DFT results

Formula	Space group	Case	Method	Remark	Result
Cu5Si	#8	Al_Si center, 1 in 6	r2SCAN	-	lattice constant a 9.299 Å; lattice constant b 2.633 Å; lattice constant c 5.945 Å; mean distance from the doped site to its 12 nearest neighbours 2.550 Å; change in volume per atom 0.390 %
Sr2BiNbO6	#146	-	TASK	-	onset of strong absorption (10 per μm) 3.934 eV; reflectance at 589 nm 13.19 %; refractive index at 589 nm 2.141; extinction coefficient at 589 nm 0.000; refractive index at 193 nm 2.051; extinction coefficient at 193 nm 1.244
Mo12PtSi3	#47	neutral v_Mo center (site 5 of 5), 32-atom cell, from the pure elements	r2SCAN	-	formation energy 2.68 eV
TaNb2Ge6	C222	-	HSE06	-	formation energy -0.37 eV per atom
Fr2VOF5	I4mm	(100) surface, 6.3 Å film	HISS+SOC	-	calculated band gap 5.80 eV
CaTl2Br4	C2/m	-	GAM	doubtful: it includes the strain energy of another functional's geometry	formation energy -1.43 eV per atom
Ba2ScBiO2Te3	#8	-	SevenNet-0 (machine-learned potential)	-	formation energy -1.78 eV per atom
Mg3Sc4Rh	#123	-	r²SCAN+D3(BJ)-ATM	-	density of states within about 0.2 eV of the Fermi level 0.818 states/eV per atom; largest spin moment on one atom 0.306 μB
Pt2Te3	#166	Pd_Pt center (next to 6 Te), 1 in 16	r2SCAN	-	density of states within about 0.4 eV of the Fermi level 0.326 states/eV per atom
HfCu4Zn4	#139	In_Zn center, 1 in 12	MS0	-	density of states within about 0.4 eV of the Fermi level 0.317 states/eV per atom
Ag2SnAsSe4	#1	neutral v_Ag center (site 1 of 2), 32-atom cell	HSE06	doubtful: the cells may differ in a second way, such as a distortion that only some of them made, so their differences needn't come from the stated change	density of states within about 0.4 eV of the Fermi level 0.199 states/eV per atom
Mg10SeSTe8	#21	-	PBEsol	-	hole mass (harmonic mean over directions) 0.454 m_e; energy of mixing from Mg5STe4 and Mg5SeTe4 in the I-4m2 structure -0.079 meV/atom
ordered In0.6Ga0.4Te(010) surface	#12	8.5 Å film	LDA	doubtful: it includes the strain energy of another functional's geometry	surface energy 0.47 J/m²
BaCaRuAlO6	#216	-	PBEsol	not the ground state	bulk modulus 176 GPa
Fe3CoNi(110) surface	#99	3.5 Å film	HISS	doubtful	work function 3.99 eV
CaPdSeO6(11-20) surface	#149	10.0 Å film	r2SCAN	-	calculated band gap 0.60 eV
Pb7Se4Te3	#71	neutral v_Se center (site 1 of 2), 28-atom cell	DD-PBE0	-	calculated gap between filled and empty levels 0.000 eV
Sc8Pt4Cu2ZnCd	P2/m	-	PET-OMAD-S (machine-learned potential)	-	formation energy -0.82 eV per atom
MgZn5Se4Te2(10-10) surface	#157	12.4 Å film	HISS	-	calculated smallest direct gap 3.213 eV
EuAgSeF(101) surface	#129	11.1 Å film	PBEsol	-	density of states within about 0.2 eV of the Fermi level 2.494 states/eV per atom; spin polarisation near the Fermi level 98.47 %; largest spin moment on one atom 6.721 μB
Cs2K2Na4Te3Se	Pm	-	HSE06	-	volume 36.7 Å³ per atom
SrSiO3	#2	K_Sr center (site 3 of 3), 1 in 6	optPBE-vdW	-	net spin moment of the cell 0.999 μB; largest spin moment on one atom 0.205 μB
LaPdCuGa	R3m	-	PBEsol	-	density of states within about 0.2 eV of the Fermi level 0.666 states/eV per atom; mean Fermi velocity 4.304 10⁵ m/s
L12 Pt3Sn	Pm-3m	(111) surface, 4.6 Å film	HSE06	-	calculated band gap 0.00 eV
WMoRuNi	#47	neutral Ni_W center, 32-atom cell, from the pure elements	vdW-DF-cx	doubtful: it includes the strain energy of another functional's geometry	formation energy 0.47 eV
SrAg2Al5	#71	Cu_Ag center, 1 in 8	r2SCAN	-	lattice constant a 4.161 Å; lattice constant b 7.469 Å; lattice constant c 10.08 Å; mean distance from the doped site to its 7 nearest neighbours 2.549 Å; change in volume per atom -1.238 %
Nb3B4	#12	Ti_Nb center (7-fold site), 1 in 15	HSE06	-	substitution energy -0.54 eV
Nb3Se4(0001) surface	#176	5.1 Å film	r2SCAN	-	surface energy 0.94 J/m²
Ba2SrIn	I-4	(100) surface, 14.1 Å film	r2SCAN	-	work function 2.34 eV
Hg2ZnTe3	I-4m2	P substituting for Te (next to 4 Hg), 1 in 15	HSE06	-	substitution energy 1.46 eV
Pd5Au	C2/m	(100) surface, 6.8 Å film	r2SCAN	-	work function 5.30 eV
Ta2CoSi2	C2/m	Pt substituting for Co, 1 in 6	LDA	doubtful: it includes the strain energy of another functional's geometry	substitution energy 0.55 eV